{"formula": "GeSiO4", "sg": "Cmmm", "case": "+2% biaxial strain in the (001) plane", "xc": "DFT-PBEsol", "harmonic average of the effective mass of holes over crystal directions [m_e]": 1.324, "strain energy Es [meV/atom]": 8.307, "⟨σ∥⟩ (tension positive) [GPa]": 7.783}
{"formula": "NaCuO", "sg": "I4/mmm", "case": "-1.5% biaxial strain in the (100) plane", "xc": "DFT-PBE", "effective mass of electrons [m_e]": 0.62}
{"formula": "LiInNCl", "sg": "R3m", "xc": "PBE+D3(BJ)", "lowest zone-center optical phonon frequency (negative if imaginary) [cm⁻¹]": 42.79}
{"formula": "In5P3As2", "sg": "Cm", "case": "-1.5% uniaxial strain along [001]", "xc": "DFT-r2SCAN", "strain energy Es [meV/atom]": 1.987, "uniaxial stress (tension positive) [GPa]": -1.576}